{"formula": "HfTiMoNi", "sg": "P4mm, #99", "xc": "GGA-PBEsol", "density of states within about 0.2 eV of the Fermi energy [states/eV per atom]": 0.859, "Fermi velocity averaged over the Fermi surface [10⁵ m/s]": 3.282, "G_Hill [GPa]": 55.72, "Young's modulus (Voigt–Reuss–Hill average) [GPa]": 150.6, "C11 [GPa]": 252.3, "C12 [GPa]": 149.0}
{"formula": "V3S5Se", "sg": "Cm, #8", "xc": "HSE", "density of states within about 0.2 eV of the Fermi energy [states/eV per atom]": 0.213}
{"formula": "SnSbSe", "sg": "Pmn21, #31", "xc": "r²SCAN", "density of states within about 0.2 eV of the Fermi energy [states/eV per atom]": 0.390, "direction-averaged Drude plasma frequency [eV]": 3.371, "directionally averaged resistivity–mean free path product [10⁻¹⁶ Ω m²]": 26.53}
{"formula": "vanadium diboride", "sg": "R-3m, #166", "xc": "WC", "density of states within about 0.2 eV of the Fermi energy [states/eV per atom]": 0.199}
{"formula": "TaZnAl2", "sg": "I-4m2, #119", "xc": "GGA-PBEsol", "density of states within about 0.2 eV of the Fermi energy [states/eV per atom]": 0.347, "Fermi velocity averaged over the Fermi surface [10⁵ m/s]": 5.453, "G_Hill [GPa]": 88.70, "Young's modulus (Voigt–Reuss–Hill average) [GPa]": 218.6, "C11 [GPa]": 213.7, "C12 [GPa]": 137.6}
{"formula": "ordered W0.5Mo0.5Pt2", "sg": "P4/mmm, #123", "case": "+2.4% [001] uniaxial strain, lateral dimensions fixed", "xc": "optB88-vdW", "density of states within about 0.2 eV of the Fermi energy [states/eV per atom]": 0.721, "strain energy [meV per atom]": 10.67, "σ_uniaxial (tensile > 0) [GPa]": 8.814}
{"formula": "Hf2Ir", "sg": "P4/mmm, #123", "xc": "MS0", "density of states within about 0.2 eV of the Fermi energy [states/eV per atom]": 0.821}
{"formula": "YRuIr", "sg": "Imma, #74", "xc": "DFT-LDA", "density of states within about 0.2 eV of the Fermi energy [states/eV per atom]": 0.974}